When CHfNbS (space group #186) is calculated with DFT (r2SCAN), the mass density is 9.199 g/cm3 and the mean NN distance is 2.339 Å.